DFT results

Formula  Symmetry  Method  Result
InYGe$_2$  P4/mmm  r2SCAN  bulk resistivity times mean free path along the axis where the product is largest 10.9 ×10⁻¹⁶ Ω m²
In$_2$Au$_2$Y$_3$  Cmmm  r2SCAN  bulk resistivity times mean free path along the axis where the product is largest 37.2 ×10⁻¹⁶ Ω m²
Ti$_4$C$_2$AsSe  P$\bar{6}$m2  r2SCAN  bulk resistivity times mean free path along the axis where the product is largest 25.7 ×10⁻¹⁶ Ω m²
Ga$_3$ZnSc$_2$  P3m1  r2SCAN  bulk resistivity times mean free path along the axis where the product is largest 51.8 ×10⁻¹⁶ Ω m²
Pt$_6$Sc$_5$Y  Cmmm  r2SCAN  bulk resistivity times mean free path along the axis where the product is largest 9.52 ×10⁻¹⁶ Ω m²
GaPd$_3$La$_2$As$_4$  P$\bar{4}$m2  r2SCAN  bulk resistivity times mean free path along the axis where the product is largest 43.0 ×10⁻¹⁶ Ω m²
Al$_2$Ru$_3$Ge  Cmmm  r2SCAN  bulk resistivity times mean free path along the axis where the product is largest 11.1 ×10⁻¹⁶ Ω m²
PdFeNi$_2$O$_6$  R3  r2SCAN+U  bulk resistivity times mean free path along the axis where the product is largest 117 ×10⁻¹⁶ Ω m²; transport spin polarisation -100 %
Hf6IrSb2  P-62m  r2SCAN  bulk resistivity times mean free path along the axis where the product is largest 59.1 ×10⁻¹⁶ Ω m²
AuLu$_2$  Pnma  r2SCAN  bulk resistivity times mean free path along the axis where the product is largest 46.6 ×10⁻¹⁶ Ω m²
Cu$_3$IrCa$_2$Ge$_4$  P$\bar{4}$m2  r2SCAN  bulk resistivity times mean free path along the axis where the product is largest 35.4 ×10⁻¹⁶ Ω m²
Co$_4$GeAs$_3$  Pm  r2SCAN  bulk resistivity times mean free path along the axis where the product is largest 27.9 ×10⁻¹⁶ Ω m²; transport spin polarisation -4 %
InAgCa  Pnma  r2SCAN  bulk resistivity times mean free path along the axis where the product is largest 34.2 ×10⁻¹⁶ Ω m²
GaMoSc  Imma  r2SCAN  bulk resistivity times mean free path along the axis where the product is largest 20.8 ×10⁻¹⁶ Ω m²
Zn$_2$Ir$_3$Fe  Cmmm  r2SCAN  bulk resistivity times mean free path along the axis where the product is largest 25.4 ×10⁻¹⁶ Ω m²
GaZrSc$_2$N  P4/mmm  r2SCAN  bulk resistivity times mean free path along the axis where the product is largest 17.0 ×10⁻¹⁶ Ω m²